Calculated properties

When Tl4Ca3O9 (C2/m) is calculated with r2SCAN meta-GGA, the magnetization M is 0.00 μ_B/atom.